Calculated properties

According to PBEsol, HfZrTaNb5S12 (P1) (remark: doubtful: the gap is so narrow that the bands may be inverted) has a conduction-band effective mass of 0.42 mₑ.
At the PBEsol level, C40 CrSi2 (P6222) (-1.5% biaxial strain in the (0001) plane) shows an energy difference ΔE with respect to the unstrained lattice of 7.702 meV per atom and a ⟨σ∥⟩ (tension positive) of -7.346 GPa.
According to PET-OMAD-S (machine-learned potential), VHfTaC3 (P-3m1) has a VRH shear modulus G of 180.9 GPa, a Hill-averaged Young's modulus of 445.0 GPa, an elastic stiffness coefficient c11 of 506.6 GPa, an elastic stiffness coefficient c12 of 143.6 GPa, an elastic stiffness coefficient c13 of 175.2 GPa and an elastic stiffness coefficient c33 of 469.0 GPa.
According to PBEsol, AgGaC4N4 (P-43m) has a minimum optical phonon frequency ω_min at the Γ point (imaginary modes negative) of 45.09 1/cm, a ⟨ε∞⟩ of 2.413, a zero-frequency electronic refractive index (directional average) of 1.553 and a birefringence n∥ − n⊥ relative to the optic axis of 0.000.